We ran scalar-relativistic LDA on the isolated neutral Cu–Br diatomic system (lowest electronic state obtained, classical binary collision, repulsive part of the potential only, energy in the centre-of-mass frame) (remark: not checked against measurements) and found that its σm at 100 eV is 3.60 Å², its σm at 300 eV is 2.32 Å², its σm at 1000 eV is 1.32 Å² and its σm at 3000 eV is 0.676 Å². When the isolated neutral O–Mo diatomic system (lowest electronic state obtained, classical binary collision, repulsive part of the potential only, energy in the centre-of-mass frame) is calculated with scalar-relativistic r²SCAN (remark: not checked against measurements), the σm at 100 eV is 2.49 Å², the σm at 300 eV is 1.57 Å², the σm at 1000 eV is 0.797 Å² and the σm at 3000 eV is 0.359 Å². When an isolated pair of neutral Ti and Rb atoms (lowest electronic state found, classical scattering by the repulsive part of the potential, by centre-of-mass energy) is calculated with scalar-relativistic PBE0 (remark: not checked against measurements), the σm at 100 eV is 4.22 Å², the σm at 300 eV is 2.51 Å², the σm at 1000 eV is 1.27 Å² and the σm at 3000 eV is 0.616 Å². We ran scalar-relativistic LDA on the isolated neutral He–Al diatomic system (lowest electronic state obtained, classical binary collision, repulsive part of the potential only, energy in the centre-of-mass frame) (remark: not checked against measurements) and found that its σm at 100 eV is 1.10 Å², its σm at 300 eV is 0.447 Å², its σm at 1000 eV is 0.133 Å² and its σm at 3000 eV is 0.0380 Å². When the isolated neutral Mg–Ni diatomic system (lowest electronic state obtained, classical binary collision, repulsive part of the potential only, energy in the centre-of-mass frame) is calculated with scalar-relativistic PBE0 (remark: not checked against measurements), the σm at 100 eV is 2.76 Å², the σm at 300 eV is 1.64 Å², the σm at 1000 eV is 0.779 Å² and the σm at 3000 eV is 0.358 Å². When the isolated neutral Xe–Pb diatomic system (lowest electronic state obtained, classical binary collision, repulsive part of the potential only, energy in the centre-of-mass frame) is calculated with scalar-relativistic MP2 (remark: not checked against measurements), the σm at 100 eV is 6.50 Å², the σm at 300 eV is 4.15 Å², the σm at 1000 eV is 2.40 Å² and the σm at 3000 eV is 1.33 Å². We ran scalar-relativistic CCSD(T) on the isolated neutral Na–Cl diatomic system (lowest electronic state obtained, classical binary collision, repulsive part of the potential only, energy in the centre-of-mass frame) (remark: not checked against measurements) and found that its σm at 100 eV is 2.59 Å², its σm at 300 eV is 1.39 Å², its σm at 1000 eV is 0.647 Å² and its σm at 3000 eV is 0.257 Å². We ran scalar-relativistic PBE0 on the isolated neutral Li–Cs diatomic system (lowest electronic state obtained, classical binary collision, repulsive part of the potential only, energy in the centre-of-mass frame) (remark: not checked against measurements) and found that its σm at 100 eV is 2.57 Å², its σm at 300 eV is 1.28 Å², its σm at 1000 eV is 0.528 Å² and its σm at 3000 eV is 0.208 Å². We ran scalar-relativistic ωB97M-V on the isolated neutral Sr–Xe diatomic system (lowest electronic state obtained, classical binary collision, repulsive part of the potential only, energy in the centre-of-mass frame) (remark: not checked against measurements) and found that its σm at 100 eV is 6.25 Å², its σm at 300 eV is 3.65 Å², its σm at 1000 eV is 1.91 Å² and its σm at 3000 eV is 1.01 Å². When the isolated neutral S–Nb diatomic system (lowest electronic state obtained, classical binary collision, repulsive part of the potential only, energy in the centre-of-mass frame) is calculated with scalar-relativistic MP2 (remark: not checked against measurements), the σm at 100 eV is 3.87 Å², the σm at 300 eV is 2.37 Å², the σm at 1000 eV is 1.17 Å² and the σm at 3000 eV is 0.562 Å². We ran scalar-relativistic LDA on the isolated neutral Ni–Au diatomic system (lowest electronic state obtained, classical binary collision, repulsive part of the potential only, energy in the centre-of-mass frame) (remark: not checked against measurements) and found that its σm at 100 eV is 4.37 Å², its σm at 300 eV is 2.83 Å², its σm at 1000 eV is 1.62 Å² and its σm at 3000 eV is 0.916 Å². When the isolated neutral P–S diatomic system (lowest electronic state obtained, classical binary collision, repulsive part of the potential only, energy in the centre-of-mass frame) is calculated with scalar-relativistic ωB97M-V (remark: not checked against measurements), the σm at 100 eV is 3.12 Å², the σm at 300 eV is 1.68 Å², the σm at 1000 eV is 0.749 Å² and the σm at 3000 eV is 0.312 Å².